{"compound": "ordered Hf0.5Ti0.5Si", "space_group": "No. 31", "system": "point defect Al_Si (next to 3 Hf, 2 Si and 4 Ti), 1 out of 16", "method": "r2SCAN+SOC", "density of states within about 0.4 eV of the Fermi level [states/eV per atom]": 0.332}